HgP₂ (P4₃2₁2, No. 96) was studied in HSE, where its total magnetic moment per atom equals 0.0 μ_B/atom.

Within optB86b-vdW, Na₂TiP₂ (Ibam, No. 72) is found to have a total magnetic moment per atom of 0.0 μ_B/atom.

Within r2SCAN+U, Sr₃MgV₁₂O₃₂ (C2/m, No. 12) (remark: the magnetic order is undecided) is found to have a total magnetic moment per atom of 0.1 μ_B/atom.

cubic perovskite KPaO₃ was studied in r²SCAN, where its total magnetic moment per atom equals 0.0 μ_B/atom.